First-principles data

LDA gives LaScAl2O6 (R32) an electron effective mass of 2.01 m₀.
r2SCAN predicts that MnRuPt4Al2 (R-3m) has a net spin moment of 0.59 Bohr magnetons per atom.
As measured, unstrained Ga0.2In0.8P (alloy, F-43m) has a band gap of 1.54 eV (single crystal, 300 K, direct, absorption). LAK gives In4GaP5 (Imm2) (-2.4% uniaxial strain along [001]) a computed lowest direct bandgap of 1.678 eV.
PBE predicts that Cd6S3Se2Te (P3m1) (under biaxial strain of +0.75% in the (0001) plane) has a V/N of 28.9 Å3/atom.
revPBE gives LaNi2Ge2 (I4/mmm) (at 8 GPa) a density of states N(E) averaged over approximately EF ± 0.2 eV of 0.751 states/eV per atom.
rSCAN gives LaLi2 (P6/mmm) a formation energy of 0.10 eV/atom.
In experiments on CdS (cubic, F-43m) at ambient pressure, a = 5.832 Å (300 K) and the density is 4.82 g/cm³. PBEsol gives cubic CdS (F-43m) (at 4 gigapascals) an a-axis lattice constant of 5.724 Å, a ρ_calc of 5.117 g cm⁻³, an average distance from each atom to its closest neighbor of 2.478 Å, a minimum distance from S to its nearest neighbors of 2.478 Å, a maximum first-shell S–neighbour separation r_max of 2.478 Å and a ΔV/V of -5.585 %.
PET-MAD-S 1.6 (machine-learned potential) gives ordered Ge0.125Si0.875 (Amm2) (under biaxial strain of +0.5% in the (100) plane) a V/N of 20.6 Å3/atom.